We ran rev-vdW-DF2 on Sn4Se7S (space group R3m) and found that its excess enthalpy over a mechanical mixture of Fd$\bar{3}$m SnS$_2$ and Fd$\bar{3}$m SnSe$_2$ is 2.408 meV/atom.